First-principles data

According to transition-state theory on ωB97M-V//r2SCAN+rVV10, the reaction [C6H5FN]* + HfCl4 → Cl* + [C6H5FN]HfCl3 at a full inhibitor layer of FC6H4NH2 (bound by FC6H4NH2 + OH* → C6H5NF* + H2O; 3.3 per nm²) on amorphous HfO2 surface bearing 6.7 OH groups per nm² (cell footprint 1.19 nm², gas pressure set to 10 Pa) (remark: not checked against measurements; from a constrained structure, not a true saddle; one patch of a glass that a learned potential made; the constraint may raise the top; with estimated vibrations) has a log10(k/s⁻¹) from the adsorbed state at 250 °C of 7.2.